First-principles data

- clean (110) surface of molybdenum with adsorbed N,N-dimethyltrimethylsilylamine, adsorbed without dissociation, 0.89/nm²: vdW-DF2 (remark: the same calculation in r2SCAN+rVV10 missed its lab check; at best metastable, as a reacted form is lower in r2SCAN+rVV10) binding energy to the surface (negative if bound) -0.65 eV